{"compound": "(010) monoclinic ordered Si₁.₅Ge₀.₅C surface", "space_group": "Cc", "system": "10.1 Å thick film", "method": "DFT (PBEsol)", "surface energy [J/m2]": 1.52}
{"compound": "(112̄0) trigonal ordered AlAs₀.₅Sb₀.₅ surface", "space_group": "P3m1", "system": "8.4 Å thick film", "method": "PET-OMat-S (machine-learned potential)", "surface energy [J/m2]": 0.48}
{"compound": "Li2GaAlO4", "space_group": "C2/m", "system": "(010) surface, 7.1 Å film", "method": "DFT (PBE)", "remark": "doubtful: it includes the strain energy of another functional's geometry", "surface energy [J/m2]": 1.68}
{"compound": "(100) orthorhombic cesium strontium bromide surface", "space_group": "Pnma", "system": "4.2 Å thick film", "method": "DFT (PBEsol)", "surface energy [J/m2]": 0.23}